Simulation summary

WTi<sub>2</sub>O<sub>6</sub> [P-31m] / HSE06 / net moment: 0.22 μB/atom
Cr2Fe [Fmmm], (001) surface, 11.9 Å film / GGA-PBEsol / surface energy: 3.80 J/m2
Pb3SnS4 [C2/m], (010) surface, 8.3 Å film / HSE03 / calculated smallest direct gap: 1.680 eV
(11-20)-oriented HgSnS surface [P3m1], 5.9 Å film / HSE12 (remark: doubtful: it includes the strain energy of another functional's geometry) / surface energy: 0.04 J/m2